DFT results

formula	symmetry	system	functional	remark	result
α-Al2O3	R-3c	Ge on Al's site next to Y on Al's site, charge 0, spin 1/2, about C3 symmetry, nucleus: Al with 6 O at 1.84 to 1.99 Å, 3.49 Å from the atom with the most spin, mean of 3 alike	DFT-HSE06	this charge is never the stable one	quadrupole coupling eQVzz/h of ²⁷Al -3.31 MHz; field-gradient asymmetry η 0.71; net spin on the atom (in its Voronoi cell) 0.002 electrons; net p spin on the atom (in its PAW sphere) 0.001 electrons; net d spin on the atom (in its PAW sphere) 0.001 electrons
zircon (ZrSiO$_{4}$)	-	H-vacancy pair ($\mathrm{H_{i}}$–$\mathrm{V_{O}}$), charge -3, C1 symmetry, local vibrational mode: the 2nd highest of 3	HSE06 at r2SCAN's lattice	-	harmonic wavenumber 1225 cm-1
zinc oxide ZnO	-	interstitial B, charge state +3, free-carrier scattering neglected, defect concentration 1 × 10²⁰ cm⁻³, T = 300 K, RTA	HSE06 (partly with r2SCAN force constants) + T-matrix and Boltzmann transport	the same calculation in r2SCAN missed its lab check on dopants that give free carriers; the defect's scattering is probably a little low; rough, as an atom is too loosely held to be harmonic	phonon frequency (below which 50% of the heat is carried) 2.5 THz; phonon mean free path (below which 50% of the heat is carried) 23 nm
adsorbed antimony cluster of 5 atoms on clean RuO$_{2}$(110)	-	adsorbed without reacting with the surface	DFT-PBEsol	the same calculation in r2SCAN+rVV10 missed its lab check; the slab's magnetism may be an artefact	energy of the heaped or upright form less the flat-lying form 0.77 eV